Simulation summary

RPBE ΔSCF on r2SCAN+rVV10 geometries run on pristine Mo(110), C atom (bonded to 2 H, C and Ru; one of 2 alike) of intact adsorbed tricarbonyl(2,3-dimethylbutadiene)ruthenium, areal coverage of 0.89 per square nanometer (remark: not checked against measurements; at best metastable, as a reacted form is lower) finished: core-level C 1s binding-energy shift (relative to C bonded to 2 H, C and Ru in gaseous Ru(dmbd)(CO)3, after adding the adsorbate-free surface's work function) = -1.57 eV
DFT-r2SCAN run on RhAl (rhodium aluminide) [Pm-3m], free-standing [110] nanowire (d = 0.57 nm), 8 atoms/cell, cell formula Al4Rh4 (remark: this method missed its lab check on elements' work functions) finished: work function Φ = 4.31 eV